We ran PBEsol ΔSCF on r2SCAN+rVV10 geometries on a surface Ti atom (bonded to 5 N, and to N of the adsorbate; 0.1 Å below the adsorbate-free surface's top heavy atom) beside intact adsorbed HNEtMe on bare (100) face of TiN (adsorbate coverage of 0.86 per nm²) (remark: its lab check passed, but had no case like this) and found that its core-level Ti 2p3/2 binding-energy shift (relative to the substrate's own line) is 0.13 eV.
When a Ti atom (in Cl3Ti; bonded to 3 Cl, and to 2 O of the surface) of the adsorbed product of the step TiCl4 → TiCl3* + Cl* on 0.5 ML O(3-fold hollow)/W(110)-(2×1) (adsorbate coverage of 0.88 per nm²) is calculated with RPBE ΔSCF on r2SCAN+rVV10 geometries (remark: not checked against measurements; the product may have lower forms; less sure for a transition metal in a compound), the core-level Ti 2p3/2 binding-energy shift (relative to Ti bonded to 4 Cl in gaseous TiCl4, after adding the adsorbate-free surface's work function) is -4.26 eV.
We ran HSE06 ΔSCF on r2SCAN+rVV10 geometries on a surface Ti atom (bonded to 4 O, and to O of the adsorbate; 1.5 Å below the adsorbate-free surface's top heavy atom) beside the adsorbed product of the step OH* + tBuOH → OtBu* + H2O on hydroxylated anatase TiO2(001), with 4.7 terminal OH per nm² (coverage 0.78 per nm²) (remark: the real surface's full reconstruction is left out; the product may have lower forms; less sure for a transition metal in a compound) and found that its core-level Ti 2p3/2 binding-energy shift (relative to the substrate's own line) is -0.48 eV.